Simulation summary

r2SCAN ΔSCF gives a Zn atom (neighbours O at 1.98, 2.16, 2.17, 2.25 and 2.37 Å; H at 1.74 Å; nearest metal Zn at 2.48 Å; 1.74 Å from the defect) at an O vacancy holding one H (charge +1; as H on metal; the missing O was bonded to 1 In, 1 Ga and 2 Zn; nearest metals Zn at 1.8 Å, Zn at 1.9 Å, In at 2.2 Å, Ga at 2.3 Å and Zn at 3.4 Å) in amorphous In-Ga-Zn-O (In:Ga:Zn = 2:1:3) (remark: not checked against measurements; a learned potential made the glass; without the cell's charged background, about 0.2 eV higher per unit of positive charge) a Zn 2p chemical shift in binding energy, referenced to the average of all Zn sites in the defect-free film of 0.14 eV. HSE06 ΔSCF on r2SCAN geometries gives a Zn atom (neighbours O at 1.90, 1.90 and 1.94 Å; H at 1.84 Å; nearest metal Ga at 2.92 Å; 1.84 Å from the defect) at an O vacancy holding two H (charge +2; as one H on metal and a hydroxyl; the missing O was bonded to 1 In and 2 Zn; nearest metals Zn at 1.9 Å, Zn at 2.0 Å, In at 2.1 Å, In at 3.3 Å and Ga at 3.4 Å) in amorphous In-Ga-Zn-O (In:Ga:Zn = 3:1:2) (remark: not checked against measurements; a learned potential made the glass; without the cell's charged background, about 0.2 eV higher per unit of positive charge) a Zn 2p chemical shift in binding energy, referenced to the average of all Zn sites in the defect-free film of 0.45 eV.